Simulation summary

Q: What does HSE06 give for Al substituting for Sn in Ti4CoSn (space group P4/mcc) (1 in 4)?
A: The average DOS within approximately ±0.4 eV of the Fermi level is 0.851 states/eV per atom.

Task: estimate the HSE06 result for a neutral palladium vacancy (next to 3 Au and 9 Pd) in Zr-Pd-Au compound ZrPd₆Au₂ (space group C2/m) (36-atom host supercell).
Answer: average DOS within approximately ±0.4 eV of the Fermi level 0.317 states/eV per atom

Q: What does optB88-vdW give for the Sr-Mg-Pd compound SrMgPd (space group Pnma)?
A: The average DOS within approximately ±0.4 eV of the Fermi level is 0.431 states/eV per atom.

Q: What does PBEsol give for the (110) surface of KAs2 (space group C2/m) (13.7 Å film)?
A: The surface energy γ is 0.5 J m⁻².

Task: estimate the r2SCAN result for a titanium-for-zirconium substitution in Mg-Sc-Zr compound MgSc₂Zr (space group P4/mmm) (sublattice concentration 1/8).
Answer: average DOS within approximately ±0.4 eV of the Fermi level 1.013 states/eV per atom

Q: What does r2SCAN+D3(BJ) give for ScTeI (space group Pmmn) (remark: doubtful)?
A: The conduction-band effective mass is 0.96 mₑ.

Q: What does r2SCAN give for ZnSiO₃ (space group R3c)?
A: The harmonic average of the effective mass of holes over crystal directions is 1.985 mₑ.

Task: estimate the LDA result for the (10-10) surface of VMoSi (space group P-62m) (17.2 Å film).
Answer: average DOS within approximately ±0.2 eV of the Fermi level 0.676 states/eV per atom

Task: estimate the r2SCAN result for an aluminum-for-gallium substitution (site 2 of 8) in Ga₈P₅As₃ (space group P3m1) (sublattice concentration 1/24).
Answer: computed largest eigenvalue gap in the neighborhood of the Fermi level 1.329 eV and computed energy gap between occupied and unoccupied states 1.329 eV

Task: estimate the r2SCAN result for Pb₂HgSnSe₄ (lead mercury tin selenide) (space group P2/m).
Answer: atomic volume 27 Å³/atom

Q: What does r2SCAN give for the (101) face of Fe-Sn compound Fe₈Sn (space group I4/mmm) (12.9 Å thick layer)?
A: The surface energy γ is 2.1 J m⁻².

Task: estimate the PBEsol result for a neutral germanium vacancy (5-fold site) in Fe₂Ge₃ (iron germanide) (space group P4̄c2) (40-atom host supercell).
Answer: net spin magnetic moment per cell 3.926 Bohr magnetons and maximum atom-resolved spin moment 1.209 Bohr magnetons